r2SCAN meta-GGA run on TaN (space group P-62m, #189), Ga impurity, rich limits set by the pure elements or spontaneous vacancies, ignoring other compounds (remark: this method missed its lab check; may not be converged with the cell's size; this route is in doubt) finished: equilibrium activation energy of diffusion by Ta vacancies, from its most stable site (Ta-rich) = 7.32 eV, equilibrium activation energy of diffusion by Ta vacancies, from its most stable site (N-rich) = 4.62 eV
RPBE on r²SCAN geometries run on TaC (space group Fm-3m), dissolved Rh, rich limits set by the pure elements or spontaneous vacancies, ignoring other compounds (remark: the same calculation in r2SCAN missed its lab check) finished: equilibrium activation energy of diffusion by Ta vacancies, from its most stable site (Ta-rich) = 6.59 eV, equilibrium activation energy of diffusion by C vacancies, from its most stable site (Ta-rich) = 3.50 eV, equilibrium activation energy of diffusion by Ta vacancies, from its most stable site (C-rich) = 6.17 eV, equilibrium activation energy of diffusion by C vacancies, from its most stable site (C-rich) = 4.75 eV